Simulation summary

Al2SbAs (space group P-3m1), 2 + 2 superlattice / r2SCAN / volume 20.7 Å3/atom
RbZnAs (space group P63/mmc) / HSE06 / volume 29.0 Å3/atom